Ga vacancy near the interface between Al2O3 and Ga-terminated GaAs(001), 9.0 Å into the GaAs from interface 2, the lower cation-terminated (001) face of GaAs against Al2O3, at a site bonded to 4 As
functional: DFT-HSE06
remark: one site in one model; this method missed its lab check
a_iso (75As, atom with the most spin, q = -2): 413.5 MHz

vacant In site close to the coherent, pseudomorphic In0.5Ga0.5As/InP(001) interface, 8.1 Å into the In0.5Ga0.5As from interface 1, at a site bonded to 4 As
functional: DFT-HSE06
remark: one site in one model; this method missed its lab check
a_iso (75As, atom with the most spin, q = -1): 171.4 MHz